Simulation summary

- CoGe2(111)/ScAlN2(100) [wurtzite (11-20)]: r2SCAN+rVV10 with HSE06 band edges (remark: this method failed a lab check: a barrier's change between two metals on one substrate) electron barrier 1.85 eV, hole barrier 2.35 eV
- WN(10-10)/Hf2Si(211) junction, fit 3: r2SCAN+rVV10 work of separation 3.68 J/m², shortest distance across 1.80 Å, contact potential 0.899 eV
- I4/mmm MoSi2(110) on R-3m TlBiS2(0001): r2SCAN+rVV10 shortest distance across 2.75 Å, interface dipole 0.859 eV
- BeP2(110)/Y2Si2O7(110) junction: r2SCAN+rVV10 work of separation 0.869 J/m², shortest distance across 1.59 Å, interface dipole 0.662 eV